First-principles data

| formula | symmetry | case | theory | surface energy [J/m2] |
|---|---|---|---|---|
| cubic Au1 Pd1 Sr2 (331) | Fm3̄m | - | DFT-r2SCAN | 0.64 |
| orthorhombic Ir1 Pa1 (010) | Cmcm | - | DFT-r2SCAN | 1.25 |
| orthorhombic Se2 Th1 (010) | Pnma | - | r2SCAN+rVV10 | 0.75 |
| orthorhombic Ag1 Ba2 Ge2 (010) | Cmcm | - | DFT-PBE | 0.22 |
| orthorhombic Ge1 La1 Rh1 (100) | Pnma | - | DFT-r2SCAN | 1.00 |
| rhombohedral K2 Ni3 S2 (0001) | R3̄m | without spin polarization | DFT-PBE | 0.08 |
| tetragonal Ba1 Ho3 Ir3 (001) | P4/nmm | - | DFT-r2SCAN | 0.31 |
| tetragonal B2 C1 Ni2 Th1 (114) | I4/mmm | without spin polarization | DFT-r2SCAN | 1.78 |
| tetragonal Ag1 F1 S1 Sr1 (112) | P4/nmm | - | DFT-r2SCAN | 0.66 |
| trigonal La2 N3 Th1 (011̄1) | P3̄m1 | - | DFT-PBE | 0.98 |
| monoclinic Ni1 S4 Ti2 (101) | C2/m | - | r2SCAN+rVV10 | 0.70 |
| rhombohedral C1 Hf4 S1 (011̄5) | R3m | - | DFT-r2SCAN | 2.06 |